Computed values

According to r²SCAN, HfNb<sub>2</sub>As in Cmcm, #63 has an E<sub>form</sub> of -0.62 eV/atom. At the r²SCAN level, Rb2Zn2O3 in C2/m shows an E<sub>form</sub> of -1.50 eV/atom. At the r²SCAN level, Y<sub>4</sub>GaAl<sub>12</sub> in Im-3m, #229 shows an E<sub>form</sub> of -0.38 eV/atom. At the r2SCAN+U level, K2Co2F7 in Ama2 shows an E<sub>form</sub> of -2.59 eV/atom. According to r²SCAN, La<sub>11</sub>Pd<sub>4</sub>Ga<sub>9</sub> in Cmmm, #65 has an E<sub>form</sub> of -0.73 eV/atom. At the r²SCAN level, V3Sb2 in C2/m shows an E<sub>form</sub> of -0.24 eV/atom. According to r²SCAN, Ti<sub>3</sub>Ru<sub>2</sub>Ag in P4/mmm, #123 has an E<sub>form</sub> of -0.48 eV/atom. At the r2SCAN+U level, BaCo2O4 in Pmmn shows an E<sub>form</sub> of -1.77 eV/atom. According to r²SCAN, BaScAu in P4/nmm, #129 has an E<sub>form</sub> of -0.55 eV/atom. According to r²SCAN, Zr<sub>4</sub>Ru<sub>7</sub>Ge<sub>6</sub> in Im-3m, #229 has an E<sub>form</sub> of -0.68 eV/atom. According to r²SCAN, GaSbF6 in C2/m has an E<sub>form</sub> of -2.59 eV/atom. According to r2SCAN+rVV10, FrNa5As2 in Immm has an E<sub>form</sub> of -0.48 eV/atom. According to r²SCAN, V<sub>10</sub>Ge<sub>6</sub>B in P-31m, #162 has an E<sub>form</sub> of -0.47 eV/atom. At the r²SCAN level, Sc<sub>4</sub>CSe<sub>2</sub> in Cmmm, #65 shows an E<sub>form</sub> of -1.24 eV/atom. At the r²SCAN level, La<sub>2</sub>YNi<sub>4</sub>Ga<sub>2</sub> in C2/m, #12 shows an E<sub>form</sub> of -0.49 eV/atom. According to r²SCAN, Ni<sub>3</sub>Rh<sub>3</sub>Ga<sub>2</sub> in Pmmm, #47 has an E<sub>form</sub> of -0.32 eV/atom.